Calculated properties

| Compound | Symmetry | Case | Theory | Remark | Result |
|---|---|---|---|---|---|
| α-cristobalite SiO2(101) surface with 4.9 single silanol groups per nm² | - | surface O atom (bonded to Si, and to Ge of the adsorbate; 0.1 Å above the adsorbate-free surface's top heavy atom) beside the adsorbed product of the step O-Ge(OEt)3* + Sb(SiMe3)3 → O-Ge(OEt)2(Sb(SiMe3)2)* + SiMe3(OEt) (earlier: Ge(OEt)4 binds at O-H and loses OEt as EtOH), coverage 0.61 × 10¹⁴ cm⁻² | r2SCAN on r2SCAN+rVV10 geometries | the product may have lower forms | ground-state q_Bader(O) -1.46 e |
| clean Al(110) surface after addition of 4.4 F/nm² | - | recoil ejection of AlF2 from the surface, center-of-mass impulse on AlF2 along the outward normal, with its Al atom 1.43 Å below the highest atom and 2 Al-F bonds to the substrate, cell area 0.90 nm², T = 0 K | r2SCAN+rVV10 on r2SCAN geometries | the same calculation in r2SCAN missed its lab check on differences between elements' cohesive energies | single-point removal energy of neutral AlF2 with no geometry optimization 4.60 eV |
| P substituting for In near the interface of Al2O3 with In-terminated InP(001) | - | 0.4 Å into the InP from interface 1, the upper cation-terminated (001) face of InP against Al2O3, site bonded to 3 O + 2 P | TASK | one site in one model; shallow levels aren't counted; includes a wider rearrangement of the stack; a charge may be bound only by the small cell | energetically favoured charge state with E_F at the top of the InP valence band 2 e; lowest-energy charge state with the Fermi level at the InP CBM -2 e |
| In-Ga-Zn oxide (amorphous, 2:1:1 metal atomic ratio) | - | O atom (bonded to 1 In, 2 Ga and 1 Zn at 1.89 to 2.36 Å), sample 8, generated by quenching, no defect introduced | HSE06 on r2SCAN geometries | such values missed their lab check; a learned potential made the glass | ¹⁷O quadrupole coupling constant (C_Q) -3.56 MHz |
| an extra Mo atom in amorphous Ta3N5 | - | charge +3, Fermi level at mid-gap, mean over cells' lowest sites | PBEsol on r2SCAN geometries | not checked against measurements; a learned potential made the glass; charge or spin leaves the guest in some cells | E_sol (ref. bulk Mo) -2.13 eV; solution energy relative to a free Mo atom -9.25 eV |
| reaction MoO2(acac)2* → MoO2(acac)* + acac* on Mo(111) | - | acac: acetylacetonate | harmonic transition-state theory on rev-vdW-DF2 | this method missed its lab check on barriers; no saddle, as the path falls straight to the products | log10(k_1/s⁻¹), forward step, T = 200 °C 10.1; log10(k_1/s⁻¹), forward step, T = 300 °C 10.6; log10(k_1/s⁻¹), forward step, T = 400 °C 11.0 |
| an O vacancy with added F near the interface of SiO2 on Si0.75Ge0.25(110) strained to Si | - | 0.3 Å into the amorphous SiO2 from interface 1 | DFT-r2SCAN | one site in one model; the same calculation in HSE06 missed its lab check | ε(+1/-1) − E_VBM, Si0.75Ge0.25 0.39 eV |
| a-GaZnO (Ga:Zn = 1:5) | - | Zn atom (bonded to 4 O; 3.40 Å from the defect) at interstitial H (charge -1; as H on metal; nearest metals Zn at 1.6 Å, Zn at 1.6 Å, Zn at 2.8 Å, Zn at 2.9 Å and Zn at 3.2 Å) | DFT-r2SCAN | not checked against measurements; a learned potential made the glass; usually not the lowest form at this charge; includes a lasting rearrangement of the glass; without the cell's charged background, about 0.2 eV higher per unit of positive charge; with the core hole its sign may differ | initial-state Zn 1s binding energy relative to the average for zinc in the defect-free film -0.22 eV; initial-state zinc 1s core-electron binding energy minus that of the same atom without the defect -0.19 eV |
| zinc-blende BN | - | vanadium incorporated on the B sublattice, net spin moment: 2 μB for charge 0, 3 μB for charge -1 | HISS + one-dimensional multiphonon theory with HSE06 coupling | from an extrapolated curve; such values missed their lab check badly, and real capture can be far faster | direct nonradiative multiphonon electron capture cross section at T = 300 K, initial charge state 0 3.3e-14 cm² |
| bare θ-TaN(0001), ending in Ta | - | Cl atom (bonded to 3 Ta of the surface; one of 2 alike) of reacted HfCl4 (split into Cl2Hf (on Ta) and 2 × Cl (on Ta)), coverage 1.12 × 10¹⁴ cm⁻² | PBEsol ΔSCF on r2SCAN+rVV10 geometries | its lab check passed, but had no case like this; the surface is metastable, as it has a lower form; other products may be lower | Cl 2p3/2 BE (vs. E_F, one-point calibration to experiment) 200.35 eV |
| cubic Y2O3 | Ia-3, no. 206 | Ge_{Y} center, 6-coordinate Y site, mean Y–O bond length 2.28 Å, spin-only moments 1 μB (charge 0) and 0 μB (charge -1) | DD-r2SCAN | one charge is never the lowest (negative U) | ΔQ (0/-1) 5.89 amu^½ Å; maximum displacement of any atom between the q = 0 and q = -1 geometries 0.69 angstrom |
| a-InGaZnO4 functionalized with OH at 6.9 groups/nm² | - | surface Ga atom (bonded to 3 O, and to N of the adsorbate; 1.4 Å below the adsorbate-free surface's top heavy atom) beside the adsorbed product of the step O-H* + O-Hf(NEtMe)3* → (O)2Hf(NEtMe)2* + HNEtMe (earlier: Hf(NEtMe)4 binds at O-H and loses NEtMe as HNEtMe), coverage 0.86 × 10¹⁴ cm⁻² | PBEsol ΔSCF on r2SCAN+rVV10 geometries | its lab check passed, but had no case like this; one small patch, and a learned potential made the glass; the surface is metastable, as it has a lower form; its calibration, in a metal, may not carry over; the product may have lower forms | Ga 2p3/2 binding energy (referenced to the vacuum level of the adsorbate-free surface, calibrated to one measured line) 1122.40 eV |
| hexagonal La2O3 | P-3m1, no. 164 | Co_{La} center, net spin moment: 2 μB for charge -2, 1 μB for charge -3 | HSE06 + one-dimensional multiphonon theory | it has rearranged away from the named sites; a lower electronic state was found; a real capture probably passes through an excited state; other routes probably dominate; such values missed their lab check badly, and real capture can be far faster | direct nonradiative multiphonon electron capture cross section at T = 300 K, initial charge state -2 2.4e-21 cm²; direct nonradiative multiphonon electron capture cross section at T = 150 K, initial charge state -2 2.8e-23 cm²; direct nonradiative multiphonon electron capture cross section at T = 450 K, initial charge state -2 1.7e-20 cm²; electron capture coefficient C_n at 300 K by direct multiphonon capture, initial charge state -2 2.8e-14 cm³/s; thermal activation energy of σ_n near 300 K, electron capture at q = -2 0.14 eV |
| a-InZnO (In:Zn = 5:1) | - | O atom (bonded to 3 In; 2.53 Å from the defect) at interstitial H (charge -1; as a hydroxyl; nearest metals In at 2.5 Å, In at 2.6 Å, In at 2.6 Å, In at 2.8 Å and In at 2.9 Å) | DFT-r2SCAN | not checked against measurements; a learned potential made the glass; it may ionize in a larger cell; metals trap two of the electrons, and in HSE06 such forms are almost never as stable as charge +1; without the cell's charged background, about 0.2 eV higher per unit of positive charge; with the core hole its sign may differ | initial-state O 1s binding energy relative to the average for oxygen in the defect-free film -0.59 eV; initial-state oxygen 1s core-electron binding energy minus that of the same atom without the defect -0.10 eV |
| gaseous WO2(OMe)2 | - | name: dimethoxodioxotungsten | binary-encounter-Bethe (BEB) theory on G0W0 levels//ωB97X-D3(BJ) | not checked against measurements | total electron-impact ionization cross section at 12 eV 0.188 Å²; total electron-impact ionization cross section at 15 eV 1.60 Å²; total electron-impact ionization cross section at 20 eV 4.96 Å²; total electron-impact ionization cross section at 30 eV 10.2 Å²; total electron-impact ionization cross section at 50 eV 15.1 Å²; total electron-impact ionization cross section at 70 eV 16.6 Å² |
| wurtzite GaN | P63mc, no. 186 | Mn_{Ga}-In_{Ga}, charge +2, spin 1, about C1 symmetry, nucleus: Ga with 4 N at 1.92 to 2.05 Å, 3.21 Å from the atom with the most spin | DFT-HSE06 | the isotropic part lacks core polarization | ⁶⁹Ga A-tensor eigenvalue of least magnitude 23.4 MHz; gallium-69 hyperfine parameter along the principal axis of second-strongest coupling 23.5 MHz; principal value of A(⁶⁹Ga) with the greatest magnitude 29.1 MHz |